DFT results

We ran r²SCAN+U on Sr3Cu4O8 [P2_1/c, no. 14] and found that its enthalpy of formation is -1.75 eV per atom.